{"formula": "surface step AlH3(N(CH3)3)* → H* + AlH2(N(CH3)3)* on Al-precovered Mo(110) (14.3 Al per nm²)", "case": "1.12 nm² cell", "xc": "RPBE//rev-vdW-DF2", "ETS − EIS, with the adsorbed reactant as initial state [eV]": 0.28, "transition-state energy referenced to the vapour-phase reactant [eV]": -0.55, "ΔETS relative to the clean surface (gas-phase reference for both) [eV]": 1.96}
{"formula": "Nb on Hf's site near the interface of amorphous HfO2 on amorphous InGaZn4O7", "case": "0.8 Å into the amorphous HfO2 from interface 1, at a site bonded to 5 O", "xc": "HSE", "remark": "one site in one model", "total spin moment in charge state +1 [μB]": 0.00, "d_min of the Nb atom (bond to O, q = +1) [angstrom]": 1.837, "q_IAO(Nb), charge state +1 [e]": 1.81}
{"formula": "ferroelectric orthorhombic (Pca2_1) Hf0.5Zr0.5O2(111) sandwiched between short-circuited Pt(111) electrodes", "case": "6 cation planes thick, ordered alloy, fcc Pt strained to fit the film, abrupt single-domain model, polarization counted from cubic fluorite, with 1/2 O added for each outermost cation at its top interface, polarized away from the top interface", "xc": "PBEsol on r²SCAN+rVV10 geometries", "remark": "not checked against measurements; an electrode reconstructed", "internal electric field along the film normal (positive along the polarization) [MV/cm]": -4.6}
{"formula": "gas-phase oxygen transfer Rh(hfac)(CO) + N2O → RhO(hfac)(CO) + N2", "case": "hfac: hexafluoroacetylacetonate", "xc": "r²SCAN-D4//ωB97X-D3(BJ)", "remark": "the same calculation in ωB97M-V missed its lab check on transition metals' reaction enthalpies", "heat of reaction ΔH at 298 K [kJ mol⁻¹]": -142.5}
{"formula": "α-cristobalite SiO2(101) with 4.9 Q³ silanols/nm²", "case": "Ta atom (in C6H20N4Ta; bonded to 4 N, and to O of the surface) of the adsorbed product of the step O-Ta(NMe2)4* + NH3 → O-Ta(NH2)(NMe2)3* + HNMe2 (earlier: Ta(NMe2)5 binds at O-H and loses NMe2 as HNMe2), coverage 0.61 per nm²", "xc": "PBEsol ΔSCF on r²SCAN+rVV10 geometries", "remark": "not checked against measurements; the product may have lower forms; less sure for a transition metal in a compound", "ΔEB(Ta 4f7/2) relative to Ta bonded to 5 N in gas-phase PDMAT [eV]": 1.26}
{"formula": "clean adatom-bearing Si(111)-2×2", "case": "band of the Si-Si stretch of SiH bonded to two Cl and Si (mixed with the symmetric Si-Cl stretch of Cl bonded to Si; motion of the slab's own bonds; one mode per cell) at the reacting site after the step SiH2Cl2(g) → SiHCl2* + H* (at an adatom and the nearest rest atom (bare Si and bare Si)), 1.5 nm² cell", "xc": "r²SCAN+rVV10", "remark": "not checked against measurements; the product may have lower forms; less sure, as it couples to atoms that were held", "surface-normal component of the infrared intensity per cell [km/mol]": 15}
{"formula": "Ga dangling bond (backed by two As and one O) with Si in place of the Ga near the interface of Al2O3 on Ga-terminated GaAs(001)", "case": "0.5 Å into the GaAs from interface 2, the lower cation-terminated (001) face of GaAs against Al2O3", "xc": "TASK", "remark": "one site in one model; one charge is only metastable; the same calculation in HSE06 missed its lab check", "+2/+1 CTL relative to the GaAs VBM [eV]": -0.33, "0/-2 CTL relative to the GaAs VBM [eV]": 1.77}
{"formula": "hydroxylated monoclinic HfO2(001), with 7.6 bridging OH per nm²", "case": "O atom (bonded to Mo, and to Hf of the surface) of intact adsorbed MoO2Cl2, coverage 0.95 per nm²", "xc": "r²SCAN on r²SCAN+rVV10 geometries", "Bader atomic charge q(O) in the electronic ground state [e]": -0.92, "Bader charge on core-ionised O, counting the hole's positive charge [e]": -0.63, "increase in the adsorbate's Bader electron population with the core hole (an overestimate of the charge transfer)": 0.28}
{"formula": "rutile TiO2", "sg": "P42/mnm", "case": "Pt_Ti defect, charge -2", "xc": "r²SCAN", "remark": "such values missed their lab check; the ground state's spin is unsure", "average change in oxygen 1s binding energy from its perfect-crystal value for 4 atoms 2.0 Å from the defect center (initial-state approximation) [eV]": 0.39, "average change in oxygen 1s binding energy from its perfect-crystal value for 2 atoms 2.1 Å from the defect center (initial-state approximation) [eV]": 0.42, "average change in oxygen 1s binding energy from its perfect-crystal value for 4 atoms 3.5 Å from the defect center (initial-state approximation) [eV]": 0.06}
{"formula": "an O vacancy in amorphous In-Ga-Mg oxide (In:Ga:Mg = 1:1:1)", "case": "mean over sites", "xc": "r²SCAN", "remark": "a learned potential made the glass; probably too shallow; leaves out levels buried in the valence band, so may be too shallow", "filled Kohn-Sham defect level relative to the conduction band minimum, charge 0 [eV]": -1.09}
{"formula": "W2C", "sg": "P-31m", "case": "Rh on W's site, rich limits set by the pure elements or spontaneous vacancies, ignoring other compounds", "xc": "PBEsol on r²SCAN geometries", "remark": "not checked against measurements", "Rh impurity formation energy in the W-rich limit, referenced to bulk Rh [eV]": 0.71, "Rh impurity formation energy in the C-rich limit, referenced to bulk Rh [eV]": 0.60}
{"formula": "threefold-coordinated Ga atom with one dangling bond and three N neighbours, near the interface between SiO2 and the polar faces of Al0.25Ga0.75N", "case": "0.6 Å into the Al0.25Ga0.75N from interface 1, the metal face, (0001), of Al0.25Ga0.75N against SiO2, total charge 0, reaction: among the atoms of Ga-H + HF, a step that breaks Ga-H and O-H and forms Al-F, Ga-O, Ga-O and H-H", "xc": "HSE06 + transition-state theory with a kT/h prefactor", "remark": "one path at one site in one model; a more direct path may be much lower; may include a change elsewhere in the stack; more than one step, with one saddle converged; not checked against measurements", "log₁₀ of the forward reaction rate (s⁻¹) including zero-point energy at 125 °C": 3.2, "log₁₀ of the forward reaction rate (s⁻¹) including zero-point energy at 400 °C": 7.4, "log10 of the ZPE-corrected reverse rate constant in s⁻¹ at 125 °C": 9.8, "log10 of the ZPE-corrected reverse rate constant in s⁻¹ at 400 °C": 11.3}
{"formula": "free-standing ML h-BN containing the Ga_B–H adatom complex", "xc": "r²SCAN+rVV10", "remark": "such values missed their lab check", "(+1/0) CTL above the VBM [eV]": 0.46, "ε(+1/0) − E_vac [eV]": -5.58, "(0/-1) CTL above the VBM [eV]": 2.05, "ε(0/-1) − E_vac [eV]": -3.99}
{"formula": "amorphous gallium-zinc oxide (1:2 Ga:Zn)", "case": "Ga atom (bonded to 4 O at 1.79 to 1.88 Å), defect-free, quenched sample 3", "xc": "LAK on r²SCAN geometries", "remark": "such values missed their lab check; a learned potential made the glass; the sign means little, as η is near 1", "⁷¹Ga C_Q [MHz]": -14.2}
{"formula": "reaction HiPr-amd* → iPr-amd* + H* on Al-terminated Ni2Al3(10-11)", "case": "HiPr-amd: N,N'-diisopropylacetamidine, iPr-amd: N,N'-diisopropylacetamidinate", "xc": "optB88-vdW//rev-vdW-DF2", "remark": "not checked against measurements", "ΔEr (each adsorbed species calculated separately) [eV]": -0.68}
{"formula": "a-GeO2", "case": "one H2 molecule, at one cell's bottleneck, in a ring of 9 Ge and 9 O atoms, centred 2 Å from the nearest atom of the undisturbed glass, closest contact H to O 2.09 Å", "xc": "PBE0-D3(BJ) on r²SCAN+rVV10 geometries", "remark": "not checked against measurements; a learned potential made the glass", "permeation barrier (highest point on the lowest-barrier path through the glass, relative to the free gas) [eV]": 0.54, "ETS − E_min for diffusion (TS: highest point of the easiest path through the glass, min: lowest-energy site) [eV]": 0.71}
{"formula": "N diffusing along the (11-22)[1-100] STGB of hcp Ru", "xc": "RPBE", "remark": "the same calculation in r2SCAN missed its lab check", "E_segr vs the solute in its ground-state site in bulk Ru (<0 = bound) [eV]": -0.63}
{"formula": "amorphous indium-gallium oxide (1:5 In:Ga)", "case": "O atom (bonded to 3 Ga at 1.87 to 1.96 Å), defect-free, quenched sample 7", "xc": "r²SCAN with semicore states", "remark": "such values missed their lab check; a learned potential made the glass; the sign means little, as η is near 1", "C_Q(¹⁷O) [MHz]": 4.50}
{"formula": "additional C atom in a-Ta50Si20N30", "case": "mean over cells, without zero-point energy", "xc": "r²SCAN", "remark": "not checked against measurements; a cell of the glass isn't fully settled; a most stable site has a host atom moved to another place, and a lower one may have been missed; a learned potential made the glass", "solution energy at the most stable site per atom, relative to diamond [eV]": -0.56}
{"formula": "aqueous Si-N bond rupture in the Si(OSiH3)2(NH2)-NHSiH3 cluster model of Si oxynitride with H2F3⁻ as the etching species", "case": "3 further explicit waters, etchant at 1 mol/L, an alternative to the lowest path found, associative path", "xc": "r²SCAN-D4/SMD//B3LYP-D4", "remark": "this method missed its lab check; ωB97M-V's Si-N barriers are far below those from measured etch rates", "activation free energy at 25 °C (largest rise from the reactants or any earlier minimum) [kJ mol⁻¹]": 48.8}
{"formula": "ZnInGaO4", "sg": "R3m", "case": "Sc_In defect, ordered model, neutral, 1e20 defects/cm³, 300 K, relaxation-time approximation", "xc": "HSE06 (partly with r²SCAN force constants) + T-matrix and Boltzmann transport", "remark": "the same calculation in r2SCAN missed its lab check; the real, disordered material conducts heat much less well", "cutoff phonon mean free path for 50% accumulation of κ_lat [nm]": 160}
{"formula": "first transition state in the aqueous cleavage of the Si-C bond of Si(CH3)(OH)2-CH3 (a cluster model of a low-k organosilicate) by F⁻", "case": "3 further explicit waters, etchant at 1 mol/L, associative path; at this point: Si-F forms", "xc": "ωB97M-V/SMD//B3LYP-D4", "WBI(Si–C_leaving)": 0.81, "partial charge on the central Si from IAO population analysis [e]": 1.69, "intrinsic atomic orbital (IAO) charge of the departing carbon [e]": -0.91, "Wiberg bond order of the Si–F bond being formed": 0.19}
{"formula": "amorphous gallium-zinc oxide (5:1 Ga:Zn)", "case": "H atom (neighbours Ga at 1.62 Å (which has 4 O), Ga at 1.80 Å (3 O); nearest O at 2.52 and 2.63 Å) at an O vacancy holding one H (charge 0; as H on metal; the missing O was bonded to 3 Ga and 1 Zn; nearest metals Ga at 1.6 Å, Ga at 1.9 Å, Ga at 2.0 Å, Zn at 2.6 Å and Ga at 3.5 Å)", "xc": "HSE06 on r²SCAN geometries", "remark": "a learned potential made the glass; this form is never the stable one in HSE06", "spin-up minus spin-down s-electron count in the atomic PAW sphere [electrons]": 0.029}
{"formula": "decomposition of NH3* to NH2* + H* over Al/Co-terminated CoAl(110) in the presence of coadsorbed AlCl (6.6 nm⁻²)", "case": "0.91 nm² cell", "xc": "optB88-vdW//rev-vdW-DF2", "remark": "the same calculation in rev-vdW-DF2 missed its lab check on clean surfaces' barriers", "ETS − EIS, with the adsorbed reactant as initial state [eV]": 1.10, "activation energy of the reverse reaction from the separately adsorbed products [eV]": 1.25, "ΔETS relative to the clean surface (gas-phase reference for both) [eV]": 0.21}